Computed values

We ran HSE06 on Sn<sub>12</sub>ZrSr<sub>3</sub>O<sub>16</sub> (space group P1) and found that its computed band gap is 0.53 eV. When CsAsBr<sub>4</sub> (space group C2/m) is calculated with r2SCAN+rVV10, the magnetic moment is 0.00 μB/atom. We ran HSE06 on GaCdAgTe<sub>3</sub> (space group I-42d) and found that its computed band gap is 1.21 eV. When interstitial Be in YAl3N4 (space group Cm) is calculated with r2SCAN (remark: with the framework broken), the binding energy of one added Be atom is -2.24 eV. We ran r2SCAN on Al<sub>2</sub>Ga<sub>4</sub>O<sub>9</sub> (space group P-3c1) and found that its shear modulus is 119 GPa and its Young's modulus is 308 GPa. We ran the study of adsorption in BEEF-vdW (on RPBE's structures) on an InCu<sub>2</sub>Ca(001) slab (space group Pmma) and found that its spread of the adsorption energy of COOH over BEEF-vdW's ensemble is 0.31 eV, its spread of the adsorption energy of COOH less that of HCOO over BEEF-vdW's ensemble is 0.11 eV and its spread of the adsorption energy of HCOO over BEEF-vdW's ensemble is 0.37 eV. When SnZr<sub>3</sub>O<sub>8</sub> (space group Cmmm) is calculated with r2SCAN, the formation energy is -3.21 eV/atom. We ran r2SCAN on the (01-15) surface of Sc4P3Te (space group R-3m) and found that its surface energy is 0.92 J/m2. We ran r2SCAN+rVV10 on the (021) surface of P4O7 (space group P21/c) and found that its surface energy is 0.17 J/m2. We ran r2SCAN+rVV10 on AlMg<sub>3</sub>Ca<sub>2</sub> (space group P6<sub>3</sub>/mmc) and found that its shear modulus is 30 GPa and its Young's modulus is 71 GPa. When BiSb<sub>3</sub>Te<sub>3</sub> (space group R-3m) is calculated with r2SCAN+rVV10, the surface energy of the lowest termination of the easiest face is 0.15 J/m² and the work function of the lowest termination of the easiest face is 4.48 eV. We ran band alignment in G0W0 (on r2SCAN's bands) on the (001) surface of Ba2Ho(BO3)2Cl (space group P21/m) (remark: 4f levels left out) and found that its ionisation energy by G0W0 is 6.29 eV, its electron affinity by G0W0 is -0.55 eV, its barrier for holes from CdTe by G0W0 at the most stable face is 0.00 eV, its limiting barrier from CdTe by G0W0 is 0.00 eV and its barrier for electrons from CdTe by G0W0 at the most stable face is 5.04 eV. We ran r2SCAN on As<sub>i</sub> in RuAlO<sub>4</sub> (space group P2<sub>1</sub>/c) (remark: with one Al atom pushed out of its site) and found that its volume that one added As atom takes up is 12.2 Å³. We ran r2SCAN+rVV10 on SnHgAg<sub>2</sub>Te<sub>4</sub> (space group I-42m) (remark: with most of the surface rearranged) and found that its share of the equilibrium shape on {001} is 23.2 %. We ran r2SCAN on the (201) surface of Ca3Pt2Cu (space group Pnma) and found that its surface energy is 0.88 J/m2. When the (103) surface of In3SbTe2 (space group Immm) is calculated with RPBE, the work function is 4.24 eV. We ran r2SCAN on Pd<sub>i</sub> in β-gallium(III) selenide and found that its volume that one added Pd atom takes up is 15.6 Å³ and its change of the cell's net moment with one Pd atom added is 0.00 μB. When Pd<sub>9</sub>Zr<sub>2</sub>Tm (space group P4/mmm) is calculated with r2SCAN, the density is 11.19 g/cm³, the energy above competing phases is -2 meV/atom and the states at Fermi level is 0.11 per eV per atom. When a dilute Hf solute in Zr3N2 (space group R-3c) is calculated with r2SCAN, the heat of solution of Hf is -0.19 eV, the heat of solution of Hf at saturation is 0.12 eV and the change of volume by one atom of Hf is -1.0 Å³. When TiMnSe<sub>5</sub> (space group P2<sub>1</sub>/m) is calculated with r2SCAN+rVV10, the barrier to sliding is 3.77 meV/Å² and the barrier to sliding, at the harder gap if there are two is 3.77 meV/Å². We ran r2SCAN on an InPtCa(210) slab (space group Pnma) (remark: on (210), O next to Ca, H to Pt) and found that its energy of H2O's fragments side by side in r2SCAN is -1.37 eV. When Ga<sub>7</sub>Cd<sub>8</sub>ScP<sub>8</sub>S<sub>8</sub> (space group P1) is calculated with r2SCANh, the volume is 22.8 Å³/atom. We ran r2SCAN on Ti<sub>16</sub>C (space group P-3m1) (NM calculation) and found that its volume is 16.7 Å³/atom. We ran r2SCAN on LiMoN2 (space group P63/mmc) and found that its volume is 9.5 Å³/atom. We ran r2SCAN+rVV10 on BaAs<sub>2</sub>S<sub>4</sub> (space group P2<sub>1</sub>/c) and found that its density is 4.02 g/cm³, its energy above competing phases is 7 meV/atom and its cohesive energy is 3.85 eV/atom. When double perovskite TaScBa<sub>2</sub>O<sub>6</sub> is calculated with r2SCAN+rVV10, the density-of-states mass of the electrons is 2.11 mₑ, the density-of-states mass of the holes is 6.90 mₑ, the electrons' least distance to the next band, among the states near their edge is 0.00 eV, the electron mass in the lightest direction is 0.65 mₑ, the electron mass in the heaviest direction is 0.65 mₑ and the distance from the electrons' edge to the other spin's is 0.00 eV. We ran r2SCAN on La3Ir2B2N3 (space group I4/mmm) and found that its bulk modulus is 175 GPa. We ran r2SCAN on Cd<sub>3</sub>K<sub>2</sub>Cs<sub>2</sub>O<sub>5</sub> (space group P-1) and found that its volume is 20.3 Å³/atom. We ran the study of a defect in HSE06 (with r2SCAN's lattice and size correction) on W on Si's site in 3C-SiC (space group F-43m) and found that its defect's donor level by HSE06, below the conduction-band bottom is 0.46 eV and its defect's deepest level by HSE06, from the nearer band edge is 1.11 eV. We ran r2SCAN on a Pd<sub>2</sub>BaAs<sub>2</sub>(112) slab (space group I4/mmm) and found that its surface energy is 0.74 J/m2. We ran r2SCAN on W<sub>7</sub>Ta<sub>24</sub>Zr (space group Fm-3m) and found that its density is 16.89 g/cm³, its energy above competing phases is 46 meV/atom, its cohesive energy is 7.90 eV/atom and its states at Fermi level is 1.12 per eV per atom. When NiTiGe (space group Pnma) is calculated with r2SCAN, the shear modulus is 92 GPa and the Young's modulus is 234 GPa.